Q: What does MACE-MPA-0 (machine-learned potential) give for the Ru5NbTi4(110) surface (#123) (8.7 Å film)?
A: The γ_surf is 2.28 J/m^2.

Q: What does BEEF-vdW give for the Sn3PdBa(100) surface (#107) (7.3 Å film) (remark: doubtful: it includes the strain energy of another functional's geometry)?
A: The γ_surf is 0.57 J/m^2.

Q: What does HSE give for the HgCd2Se2Te(010) surface (#8) (8.8 Å film)?
A: The γ_surf is 0.21 J/m^2.

Task: estimate the GGA-PBEsol result for the Al2Ru3Ti(010) surface (#65) (19.0 Å film).
Answer: γ_surf 2.45 J/m^2

Q: What does HSE give for the Al3AgNi(11-20) surface (#160) (4.2 Å film) (remark: doubtful: it includes the strain energy of another functional's geometry)?
A: The γ_surf is 1.16 J/m^2.

Task: estimate the HSE result for the AlGa2B2As5(010) surface (#8) (7.4 Å film).
Answer: γ_surf 0.71 J/m^2

Q: What does HSEsol give for the ZnAu3(11-20) surface (#187) (4.4 Å film) (remark: doubtful: it includes the strain energy of another functional's geometry)?
A: The γ_surf is 1.16 J/m^2.

Q: What does HSE give for the (110) surface of ScAgZn2 (F-43m) (11.3 Å film) (remark: doubtful: it includes the strain energy of another functional's geometry)?
A: The γ_surf is 1.18 J/m^2.

Task: estimate the DFT-LDA result for the (100) surface of Sr3Cr2O8 (C2) (4.3 Å film) (remark: doubtful: it includes the strain energy of another functional's geometry).
Answer: γ_surf 1.11 J/m^2

Task: estimate the GGA-PBEsol result for the (110) surface of TaMoO4 (I41md) (9.7 Å film).
Answer: γ_surf 1.34 J/m^2

Q: What does HSE12s give for the In2Ti4C(001) surface (#141) (12.7 Å film) (remark: doubtful: it includes the strain energy of another functional's geometry)?
A: The γ_surf is 1.21 J/m^2.

Task: estimate the EAM (force field) result for the AlCo5(10-10) surface (#189) (11.2 Å film).
Answer: γ_surf 2.26 J/m^2

Q: What does GGA-PBEsol give for the CuLaO3(010) surface (#40) (12.7 Å film)?
A: The γ_surf is 0.99 J/m^2.

Q: What does r²SCAN give for the (010) surface of Sc3Co2Si4 (C2/m) (5.8 Å film)?
A: The γ_surf is 1.99 J/m^2.

Task: estimate the HISS result for the Ni2Co(001) surface (#71) (7.3 Å film) (remark: doubtful: it includes the strain energy of another functional's geometry).
Answer: γ_surf 1.52 J/m^2

Task: estimate the CHGNet 0.3.0 (machine-learned potential) result for the PtLa(110) surface (#225) (16.8 Å film).
Answer: γ_surf 0.69 J/m^2